Computed values

When hedyphane (Ca<sub>2</sub>Pb<sub>3</sub>(AsO<sub>4</sub>)<sub>3</sub>Cl) is calculated with r²SCAN shifted to the HSE06 gap+SOC, the E<sub>onset</sub> (direct absorption, α = 1/μm) is 4.42 eV, the calculated energy difference ΔE (absorption onset minus band gap) is 0.13 eV, the E<sub>onset</sub> (direct absorption, α = 10/μm) is 4.75 eV, the α at 589 nm (direct transitions only) is 0.00 per μm and the ideal solar cell efficiency for a 0.5 μm thick absorber with direct absorption only is 0.0 %.